DFT (r2SCAN) predicts that TcRu (space group P$\bar{6}$m2) has a mass density of 11.95 g/cm^3, an energy relative to competing phases of 15 meV atom⁻¹, a cohesive energy of 6.34 eV per atom and a density of states at the Fermi level of 0.83 per eV per atom.